DFT results

* non-crystalline SiO₂ layer over a non-crystalline InGaZnO₄ underlayer, O atom (bonded to 2 O at 1.40 to 1.41 Å with an angle of 107°; bonded to the added O; 6.2 Å into the amorphous InGaZnO4 from the other interface) at interstitial O (charge +2; 6.2 Å into the amorphous InGaZnO4 from the interface) in a stack: r2SCAN ΔSCF on HSE06 geometries (remark: atoms' shifts narrowly missed their lab check; one small model of the interface; includes a wider rearrangement of the stack; an unsure alignment; atoms move off their sites) O 1s chemical shift from the average binding energy in the bulk-like region of the amorphous InGaZnO₄ in the absence of the defect 4.92 eV
* the intermediate in the aqueous cleavage of the Si-O bond of Si(OH)3-OGa(OH)2(H2O) (a cluster model of a silicate of Ga) by water (helped by H3PO4), 3 further explicit waters, etchant at 1 mol/L, associative path; at this point: adduct: ωB97M-V/SMD//B3LYP-D4 WBI(Si–O_leaving) 0.46, charge of the central Si in Knizia's intrinsic atomic orbital scheme 1.88 e, IAO atomic charge on the departing O atom -0.82 e
* (101)-oriented α-cristobalite SiO₂ with surface concentrations of 2.4 × 10¹⁴ OSi(CH3)3/cm² and 2.4 × 10¹⁴ OH/cm², intact adsorbed MeSO3H, at a coverage of 0.61/nm²: r2SCAN on r2SCAN+rVV10 geometries (remark: one of several forms of this termination) vacuum level with the adsorbate relative to that of the adsorbate-free surface 0.08 eV
* wurtzite gallium mononitride (P6₃mc), substitutional Cr impurity at the Ga site, neutral defect with 3 unpaired electrons: DFT (PBEsol) (remark: from a small supercell, whose images affect the defect strongly; the force constants are rough; sensitive to a small gap between the defect's levels) Cr–N stretching force constant for the nearest N atom 8.0 eV/Å², bond-stretching force constant between chromium and its 2nd closest nitrogen atom 8.8 eV/Å², Cr–N stretching force constant for the 3rd nearest N atom 8.0 eV/Å², Cr–N stretching force constant for the 4th nearest N atom 6.1 eV/Å²
* clean InAs (110), reaction GaCl3(g) → GaCl2* + Cl* (dissociative adsorption; GaCl2 goes to the As atom and Cl to the In atom) at two bonded surface atoms (bare In and bare As), in-plane supercell area 1.57 nm²: r2SCAN+rVV10 (remark: not checked against measurements) adsorption energy before reaction (negative if bound) -2.31 eV, reaction energy ΔE, separated reactants → product -1.77 eV
* Si dangling bond with two Si and one O back bonds near the Si(001)/SiO₂ interface, 1.2 Å into the Si from interface 1, total charge 0, reaction: Si-H + HCl → Si-Cl + H2: hybrid DFT (HSE06) (remark: one path at one site in one model; the reactants have a lower arrangement; not checked against measurements) E_a,fwd 0.92 eV, reaction energy (negative = exothermic) -1.33 eV
* [Ga(NH₂OH)₃(H₂O)₃]³⁺(aq), octahedral, singlet, ligand bound by 3 O on N, protonated at amine N ×3; ligand, in any protonation state: hydroxylamine: B3LYP-D4/C-PCM with 12 explicit outer waters mean bond length from Ga to the ligand's O on N 1.991 Å, average Ga–OH₂ bond length 2.020 Å, hydrogen-bond number N_HB (donor: solute, acceptor: outer waters) 11, n_HB accepted from outer-shell waters 4
* single ruthenium adatom at a close-packed step of Pd(100): DFT (PBEsol) (remark: the same calculation in r2SCAN+rVV10 missed its lab check on metal adatoms; the adatom is metastable, as it's lower once it enters or rearranges the surface) adatom binding energy at the foot of the step, relative to the free atom (negative if bound) -5.969 eV